Computed values

- Ag2GaBSe4 in I-4, Si on B's site, in the growth that favours it most: r²SCAN with HSE06 band edges (remark: further charges may be stable) formation energy with the Fermi level at midgap 1.01 eV